First-principles data

[r2SCAN with HSE06 band edges] Lu on GaSb(001) (remark: this method failed a lab check: a barrier's change between two contacts on one III–V crystal; this method failed a lab check: a barrier's change between two nitrides or other such compounds on Si or Ge): n-type barrier height = 0.00 eV, p-type barrier height = 0.54 eV
[r2SCAN with HSE06 band edges] WIr in contact with diamond (100) (remark: this method failed its lab check): n-type barrier height = 4.41 eV, p-type barrier height = 0.89 eV
[r2SCAN+rVV10 with HSE06 band edges] Pt3Sn (111)/GeO2 (100) (rutile type): n-type barrier height = -0.15 eV
[r2SCAN+rVV10 with HSE06 band edges] Pt(001) on HfSiO4(100) (zircon structure): n-type barrier height = 3.59 eV